{"compound": "Pt4PdNi5", "space_group": "#123", "method": "EAM (force field)", "shear modulus (Hill average) [GPa]": 56.39, "Young's modulus (Hill average) [GPa]": 154.7, "elastic constant C11 [GPa]": 286.1, "elastic constant C12 [GPa]": 140.3, "elastic constant C13 [GPa]": 182.2, "elastic constant C33 [GPa]": 228.3}
{"compound": "KRuO3", "space_group": "P21/c", "method": "MACE-MPA-0 (machine-learned potential)", "shear modulus (Hill average) [GPa]": 8.49, "Young's modulus (Hill average) [GPa]": 22.40, "Poisson's ratio (Hill average)": 0.319, "longitudinal speed of sound in a polycrystal [km/s]": 3.208, "transverse speed of sound in a polycrystal [km/s]": 1.654, "elastic Debye temperature [K]": 202.7}
{"compound": "Zr4Pd3PtGe4", "space_group": "Pm", "method": "MACE-MPA-0 (machine-learned potential)", "shear modulus (Hill average) [GPa]": 76.06, "Young's modulus (Hill average) [GPa]": 196.2, "highest zone-centre vibration of the computed cell [cm⁻¹]": 232.3, "energy of mixing from ZrPtGe and ZrPdGe in the Pnma structure [meV/atom]": -2.248, "Poisson's ratio (Hill average)": 0.290, "longitudinal speed of sound in a polycrystal [km/s]": 5.253}
{"compound": "Cu2InSeS2", "space_group": "#9", "method": "PET-OMAD-S (machine-learned potential)", "shear modulus (Hill average) [GPa]": 18.38, "Young's modulus (Hill average) [GPa]": 50.94, "Poisson's ratio (Hill average)": 0.385, "longitudinal speed of sound in a polycrystal [km/s]": 4.338, "transverse speed of sound in a polycrystal [km/s]": 1.874, "elastic Debye temperature [K]": 230.8}
{"compound": "MgBePb2As4", "space_group": "#82", "method": "DFT (r2SCAN)", "shear modulus (Hill average) [GPa]": 27.21, "Young's modulus (Hill average) [GPa]": 69.78, "elastic constant C11 [GPa]": 74.46, "elastic constant C12 [GPa]": 42.54, "elastic constant C13 [GPa]": 40.88, "elastic constant C33 [GPa]": 84.06}
{"compound": "NbMoW4CN5", "space_group": "#6", "method": "PET-MAD-S 1.6 (machine-learned potential)", "shear modulus (Hill average) [GPa]": 129.5, "Young's modulus (Hill average) [GPa]": 340.1, "highest zone-centre vibration of the computed cell [cm⁻¹]": 591.4, "energy of mixing from NbW5CN5 and NbMo5CN5 in the Pm structure [meV/atom]": -6.432, "Poisson's ratio (Hill average)": 0.313, "longitudinal speed of sound in a polycrystal [km/s]": 5.938}
{"compound": "NaPdTl2F6", "space_group": "#139", "method": "PET-MAD-S 1.6 (machine-learned potential)", "shear modulus (Hill average) [GPa]": 22.21, "Young's modulus (Hill average) [GPa]": 57.65, "elastic constant C11 [GPa]": 77.67, "elastic constant C12 [GPa]": 43.69, "elastic constant C13 [GPa]": 26.13, "elastic constant C33 [GPa]": 81.91}
{"compound": "LaY5N6", "space_group": "#12", "method": "PET-MAD-S 1.6 (machine-learned potential)", "shear modulus (Hill average) [GPa]": 107.5, "Young's modulus (Hill average) [GPa]": 258.0, "Poisson's ratio (Hill average)": 0.200, "longitudinal speed of sound in a polycrystal [km/s]": 6.896, "transverse speed of sound in a polycrystal [km/s]": 4.224, "elastic Debye temperature [K]": 558.8}
{"compound": "SrMg2O3", "space_group": "#71", "method": "rigid-ion Morse (force field)", "shear modulus (Hill average) [GPa]": 54.15, "Young's modulus (Hill average) [GPa]": 139.7, "Poisson's ratio (Hill average)": 0.290, "longitudinal speed of sound in a polycrystal [km/s]": 6.689, "transverse speed of sound in a polycrystal [km/s]": 3.636, "elastic Debye temperature [K]": 521.1}
{"compound": "Fe3Co6NiPd5", "space_group": "#8", "method": "EAM (force field)", "shear modulus (Hill average) [GPa]": 53.90, "Young's modulus (Hill average) [GPa]": 146.0, "highest zone-centre vibration of the computed cell [cm⁻¹]": 268.8, "Poisson's ratio (Hill average)": 0.355, "longitudinal speed of sound in a polycrystal [km/s]": 4.957, "transverse speed of sound in a polycrystal [km/s]": 2.353}
{"compound": "Sn3Sb2As", "space_group": "I4/mmm", "method": "PET-OMAD-S (machine-learned potential)", "shear modulus (Hill average) [GPa]": 25.86, "Young's modulus (Hill average) [GPa]": 67.54, "elastic constant C11 [GPa]": 91.51, "elastic constant C12 [GPa]": 56.04, "elastic constant C13 [GPa]": 26.01, "elastic constant C33 [GPa]": 122.5}
{"compound": "TiCoAl2", "space_group": "R-3m", "method": "PET-OMat-S (machine-learned potential)", "remark": "doubtful: the cell is unstable against strain in DFT", "shear modulus (Hill average) [GPa]": 40.25, "Young's modulus (Hill average) [GPa]": 108.0, "elastic constant C11 [GPa]": 188.1, "elastic constant C12 [GPa]": 74.32, "elastic constant C13 [GPa]": 65.39, "elastic constant C33 [GPa]": 238.6}
{"compound": "Mg2LaInSi", "space_group": "#107", "method": "PET-OMAD-S (machine-learned potential)", "shear modulus (Hill average) [GPa]": 27.42, "Young's modulus (Hill average) [GPa]": 70.74, "elastic constant C11 [GPa]": 80.61, "elastic constant C12 [GPa]": 47.10, "elastic constant C13 [GPa]": 41.31, "elastic constant C33 [GPa]": 84.71}
{"compound": "Ge5Se6", "space_group": "C2/m", "method": "PET-OMat-S (machine-learned potential)", "shear modulus (Hill average) [GPa]": 21.90, "Young's modulus (Hill average) [GPa]": 54.89, "Poisson's ratio (Hill average)": 0.253, "longitudinal speed of sound in a polycrystal [km/s]": 3.508, "transverse speed of sound in a polycrystal [km/s]": 2.016, "elastic Debye temperature [K]": 232.9}
{"compound": "TaNO", "space_group": "#109", "method": "DFT (r2SCAN)", "shear modulus (Hill average) [GPa]": 74.41, "Young's modulus (Hill average) [GPa]": 200.8, "elastic constant C11 [GPa]": 488.6, "elastic constant C12 [GPa]": 129.7, "elastic constant C13 [GPa]": 163.0, "elastic constant C33 [GPa]": 230.6}
{"compound": "Hg3S2Te", "space_group": "#9", "method": "Stillinger-Weber (force field)", "shear modulus (Hill average) [GPa]": 18.96, "Young's modulus (Hill average) [GPa]": 51.21, "Poisson's ratio (Hill average)": 0.351, "longitudinal speed of sound in a polycrystal [km/s]": 3.223, "transverse speed of sound in a polycrystal [km/s]": 1.545, "elastic Debye temperature [K]": 171.1}
{"compound": "GaAl3P3Bi", "space_group": "#160", "method": "vdW-DF2", "shear modulus (Hill average) [GPa]": 37.78, "Young's modulus (Hill average) [GPa]": 92.48, "elastic constant C11 [GPa]": 110.3, "elastic constant C12 [GPa]": 30.06, "elastic constant C13 [GPa]": 25.44, "elastic constant C33 [GPa]": 120.2}
{"compound": "MgYRh", "space_group": "#62", "method": "SevenNet-0 (machine-learned potential)", "shear modulus (Hill average) [GPa]": 13.76, "Young's modulus (Hill average) [GPa]": 38.99, "Poisson's ratio (Hill average)": 0.417, "longitudinal speed of sound in a polycrystal [km/s]": 4.119, "transverse speed of sound in a polycrystal [km/s]": 1.553, "elastic Debye temperature [K]": 190.2}
{"compound": "Ti5In", "space_group": "#38", "method": "MACE-MPA-0 (machine-learned potential)", "shear modulus (Hill average) [GPa]": 27.09, "Young's modulus (Hill average) [GPa]": 74.94, "Poisson's ratio (Hill average)": 0.383, "longitudinal speed of sound in a polycrystal [km/s]": 5.122, "transverse speed of sound in a polycrystal [km/s]": 2.229, "elastic Debye temperature [K]": 286.1}
{"compound": "SrCaMgPBi", "space_group": "#36", "method": "SevenNet-l3i5 (machine-learned potential)", "shear modulus (Hill average) [GPa]": 16.76, "Young's modulus (Hill average) [GPa]": 42.30, "highest zone-centre vibration of the computed cell [cm⁻¹]": 279.4, "Poisson's ratio (Hill average)": 0.261, "longitudinal speed of sound in a polycrystal [km/s]": 3.413, "transverse speed of sound in a polycrystal [km/s]": 1.940}
{"compound": "CoRuNi4Cu6", "space_group": "Cm", "method": "PET-OMat-S (machine-learned potential)", "shear modulus (Hill average) [GPa]": 69.39, "Young's modulus (Hill average) [GPa]": 182.8, "highest zone-centre vibration of the computed cell [cm⁻¹]": 277.3, "energy of mixing from RuNi2Cu3 and CoNi2Cu3 in the Pm structure [meV/atom]": 6.098, "Poisson's ratio (Hill average)": 0.317, "longitudinal speed of sound in a polycrystal [km/s]": 5.278}
{"compound": "Ti4CoAg", "space_group": "P4/mmm", "method": "MACE-MPA-0 (machine-learned potential)", "shear modulus (Hill average) [GPa]": 52.65, "Young's modulus (Hill average) [GPa]": 140.6, "elastic constant C11 [GPa]": 230.3, "elastic constant C12 [GPa]": 88.17, "elastic constant C13 [GPa]": 113.7, "elastic constant C33 [GPa]": 190.1}
{"compound": "CdHg4Se2S3", "space_group": "#5", "method": "Stillinger-Weber (force field)", "shear modulus (Hill average) [GPa]": 24.44, "Young's modulus (Hill average) [GPa]": 64.63, "highest zone-centre vibration of the computed cell [cm⁻¹]": 348.9, "energy of mixing from CdHg4Se5 and CdHg4S5 in the I-4 structure [meV/atom]": 2.179, "Poisson's ratio (Hill average)": 0.322, "longitudinal speed of sound in a polycrystal [km/s]": 3.548}
{"compound": "SrBi2HfS6", "space_group": "#146", "method": "MACE-MPA-0 (machine-learned potential)", "shear modulus (Hill average) [GPa]": 14.35, "Young's modulus (Hill average) [GPa]": 39.41, "elastic constant C11 [GPa]": 70.04, "elastic constant C12 [GPa]": 49.54, "elastic constant C13 [GPa]": 38.78, "elastic constant C33 [GPa]": 73.22}
{"compound": "ScNbB3", "space_group": "#63", "method": "PET-MAD-S 1.6 (machine-learned potential)", "shear modulus (Hill average) [GPa]": 179.3, "Young's modulus (Hill average) [GPa]": 411.7, "Poisson's ratio (Hill average)": 0.148, "longitudinal speed of sound in a polycrystal [km/s]": 9.016, "transverse speed of sound in a polycrystal [km/s]": 5.795, "elastic Debye temperature [K]": 862.7}
{"compound": "Pd2AuCu4", "space_group": "#63", "method": "SevenNet-0 (machine-learned potential)", "remark": "doubtful: it relaxed to a cell whose proportions differ from the given one's by over 8%", "shear modulus (Hill average) [GPa]": 35.87, "Young's modulus (Hill average) [GPa]": 99.38, "highest zone-centre vibration of the computed cell [cm⁻¹]": 221.0, "energy of mixing from Au3Cu4 and Pd3Cu4 in the I4/mmm structure [meV/atom]": -43.83, "Poisson's ratio (Hill average)": 0.385, "longitudinal speed of sound in a polycrystal [km/s]": 4.110}
{"compound": "Pd2NiAu", "space_group": "R-3m", "method": "EAM (force field)", "shear modulus (Hill average) [GPa]": 41.59, "Young's modulus (Hill average) [GPa]": 115.5, "elastic constant C11 [GPa]": 241.0, "elastic constant C12 [GPa]": 144.1, "elastic constant C13 [GPa]": 130.4, "elastic constant C33 [GPa]": 251.7}
{"compound": "Hf6C5O", "space_group": "#12", "method": "SevenNet-0 (machine-learned potential)", "shear modulus (Hill average) [GPa]": 132.7, "Young's modulus (Hill average) [GPa]": 336.1, "Poisson's ratio (Hill average)": 0.266, "longitudinal speed of sound in a polycrystal [km/s]": 5.713, "transverse speed of sound in a polycrystal [km/s]": 3.226, "elastic Debye temperature [K]": 461.0}
{"compound": "ZrAu2Al", "space_group": "#194", "method": "PET-OMat-S (machine-learned potential)", "shear modulus (Hill average) [GPa]": 43.86, "Young's modulus (Hill average) [GPa]": 118.5, "elastic constant C11 [GPa]": 183.8, "elastic constant C12 [GPa]": 112.9, "elastic constant C13 [GPa]": 98.74, "elastic constant C33 [GPa]": 205.7}
{"compound": "Ta11NbSe48I4", "space_group": "#3", "method": "PET-OMat-S (machine-learned potential)", "shear modulus (Hill average) [GPa]": 5.58, "Young's modulus (Hill average) [GPa]": 14.73, "highest zone-centre vibration of the computed cell [cm⁻¹]": 303.1, "Poisson's ratio (Hill average)": 0.321, "longitudinal speed of sound in a polycrystal [km/s]": 1.929, "transverse speed of sound in a polycrystal [km/s]": 0.991}
{"compound": "AgCuIn2Se4", "space_group": "#121", "method": "PET-OMAD-S (machine-learned potential)", "shear modulus (Hill average) [GPa]": 16.30, "Young's modulus (Hill average) [GPa]": 44.62, "elastic constant C11 [GPa]": 69.94, "elastic constant C12 [GPa]": 51.79, "elastic constant C13 [GPa]": 49.93, "elastic constant C33 [GPa]": 66.81}
{"compound": "Ta6CrRu", "space_group": "#139", "method": "MACE-MPA-0 (machine-learned potential)", "shear modulus (Hill average) [GPa]": 84.55, "Young's modulus (Hill average) [GPa]": 229.5, "elastic constant C11 [GPa]": 380.1, "elastic constant C12 [GPa]": 230.2, "elastic constant C13 [GPa]": 198.4, "elastic constant C33 [GPa]": 395.1}